We ran r2SCAN+rVV10 on the etch step (*O)SiF3 + HF(g) + H2O(g) → *OH + H2O(g) + SiF4(g) (HF breaking the last Si-O back bond, with H2O as the proton's relay; once the site has reacted with 1 HF) on amorphous SiO2 with an areal fluorine density of 4.1 atoms/nm² (surface Si with pre-reaction bonds to F of 1.56, 1.57 and 1.57 Å and to O of 1.61 Å, of which the 1.61 Å one breaks, lateral cell area 1.45 nm²) (remark: one patch of a glass that a learned potential made; one site of one small amorphous model; the saddle may be that of another motion; the surface is metastable, as it has a lower form; so low a frequency is only rough) and found that its lower bound on the transition state's imaginary frequency is 58 cm-1.